When Y<sub>3</sub>LuCo<sub>4</sub> in No. 8 is calculated with MS-B86bl (remark: doubtful: it includes the strain energy of another functional's geometry), the energy of mixing ΔE<sub>mix</sub> (reference states: YCo and LuCo, both in space group Cmcm) is 2.937 meV/atom.